Simulation summary

Calculations on Au7Cr [P4/mmm] with PBEsol yield a mass density of 17.76 g/cc, an average distance from each atom to its closest neighbor of 2.844 angstrom, an a-axis lattice constant of 5.757 angstrom, a unit cell dimension c of 4.037 angstrom and a ⟨d_NN⟩ (Au site, 12-fold coordination) of 2.873 angstrom.
Calculations on La2LuYO6 [P-3m1] with PBEsol (remark: doubtful) yield a directional harmonic mean hole mass ⟨1/m_h*⟩⁻¹ of 4.324 m_e.